Computed values

ordered GaTe0.25Se0.75 (P6_3mc) was studied in r²SCAN+rVV10, where its bulk-to-shear modulus ratio equals 1.59, its longitudinal acoustic velocity equals 3.30 km/s, its shear-wave speed cs equals 1.93 km/s, its average sound velocity equals 2.14 km/s, its Debye temperature equals 215 K and its κL,min equals 0.45 W/m·K.

Within r²SCAN+rVV10, Ag4Sn3Se8 (R-3m) (remark: metallic, and in good metals electrons carry most of the heat) is found to have a bulk-to-shear modulus ratio of 4.81, a longitudinal acoustic velocity of 3.49 km/s, a shear-wave speed cs of 1.41 km/s, an average sound velocity of 1.60 km/s, a Debye temperature of 164 K and a κL,min of 0.42 W/m·K.

Within r²SCAN+rVV10, cesium zirconium iodide (Cs3Zr2I9) (P6_3/mmc) is found to have a bulk-to-shear modulus ratio of 2.05, a longitudinal acoustic velocity of 2.20 km/s, a shear-wave speed cs of 1.19 km/s, an average sound velocity of 1.33 km/s, a Debye temperature of 114 K and a κL,min of 0.21 W/m·K.

Pt2S3 (R-3m) was studied in r²SCAN+rVV10 (remark: metallic, and in good metals electrons carry most of the heat), where its bulk-to-shear modulus ratio equals 1.52, its longitudinal acoustic velocity equals 3.53 km/s, its shear-wave speed cs equals 2.09 km/s, its average sound velocity equals 2.32 km/s, its Debye temperature equals 263 K and its κL,min equals 0.63 W/m·K.

Within r2SCAN, the Ni-Pt-Cu compound Ni2Pt2Cu (Immm) (remark: metallic, and in good metals electrons carry most of the heat) is found to have a bulk-to-shear modulus ratio of 2.81, a longitudinal acoustic velocity of 4.68 km/s, a shear-wave speed cs of 2.30 km/s, an average sound velocity of 2.59 km/s, a Debye temperature of 329 K and a κL,min of 0.94 W/m·K.

kirchhoffite (CsSi2BO6) was studied in r2SCAN, where its bulk-to-shear modulus ratio equals 1.68, its longitudinal acoustic velocity equals 6.88 km/s, its shear-wave speed cs equals 3.96 km/s, its average sound velocity equals 4.40 km/s, its Debye temperature equals 547 K and its κL,min equals 1.4 W/m·K.

Within r2SCAN, BaAg2Nb2O7 (Imm2) is found to have a bulk-to-shear modulus ratio of 2.65, a longitudinal acoustic velocity of 5.46 km/s, a shear-wave speed cs of 2.73 km/s, an average sound velocity of 3.07 km/s, a Debye temperature of 375 K and a κL,min of 1.0 W/m·K.

Within r2SCAN, the V-Ru-Rh compound VRuRh2 (P4/mmm) (remark: metallic, and in good metals electrons carry most of the heat) is found to have a bulk-to-shear modulus ratio of 1.72, a longitudinal acoustic velocity of 6.79 km/s, a shear-wave speed cs of 3.88 km/s, an average sound velocity of 4.31 km/s, a Debye temperature of 540 K and a κL,min of 1.4 W/m·K.

Within r2SCAN, the Y-Mg-Ir compound YMgIr (Pnma) (remark: metallic, and in good metals electrons carry most of the heat) is found to have a bulk-to-shear modulus ratio of 2.47, a longitudinal acoustic velocity of 4.31 km/s, a shear-wave speed cs of 2.21 km/s, an average sound velocity of 2.47 km/s, a Debye temperature of 269 K and a κL,min of 0.65 W/m·K.

LaBO3 (P-1) was studied in r2SCAN, where its bulk-to-shear modulus ratio equals 2.51, its longitudinal acoustic velocity equals 5.46 km/s, its shear-wave speed cs equals 2.78 km/s, its average sound velocity equals 3.12 km/s, its Debye temperature equals 394 K and its κL,min equals 1.1 W/m·K.

silver magnesium gallium telluride (AgMgGaTe3) (Cm) was studied in r²SCAN+rVV10, where its bulk-to-shear modulus ratio equals 3.13, its longitudinal acoustic velocity equals 3.49 km/s, its shear-wave speed cs equals 1.65 km/s, its average sound velocity equals 1.86 km/s, its Debye temperature equals 176 K and its κL,min equals 0.38 W/m·K.

copper mercury gallium selenide (CuHg2GaSe4) (I-42m) was studied in r²SCAN+rVV10, where its bulk-to-shear modulus ratio equals 3.24, its longitudinal acoustic velocity equals 3.49 km/s, its shear-wave speed cs equals 1.63 km/s, its average sound velocity equals 1.83 km/s, its Debye temperature equals 187 K and its κL,min equals 0.44 W/m·K.

ordered Ba1.5Sr0.5SiO4 (P-3m1) was studied in r2SCAN, where its bulk-to-shear modulus ratio equals 1.96, its longitudinal acoustic velocity equals 5.21 km/s, its shear-wave speed cs equals 2.87 km/s, its average sound velocity equals 3.20 km/s, its Debye temperature equals 378 K and its κL,min equals 0.96 W/m·K.

CsSbS2 (P21/c) was studied in r²SCAN+rVV10, where its bulk-to-shear modulus ratio equals 2.11, its longitudinal acoustic velocity equals 2.86 km/s, its shear-wave speed cs equals 1.54 km/s, its average sound velocity equals 1.72 km/s, its Debye temperature equals 161 K and its κL,min equals 0.33 W/m·K.

Within r²SCAN+rVV10, gallium selenide (Ga2Se3) (P6_122) is found to have a bulk-to-shear modulus ratio of 1.65, a longitudinal acoustic velocity of 3.68 km/s, a shear-wave speed cs of 2.13 km/s, an average sound velocity of 2.36 km/s, a Debye temperature of 241 K and a κL,min of 0.52 W/m·K.

Sr2FeGe2O7 (P2_12_12) was studied in r²SCAN+U, where its bulk-to-shear modulus ratio equals 2.77, its longitudinal acoustic velocity equals 5.14 km/s, its shear-wave speed cs equals 2.54 km/s, its average sound velocity equals 2.85 km/s, its Debye temperature equals 343 K and its κL,min equals 0.93 W/m·K.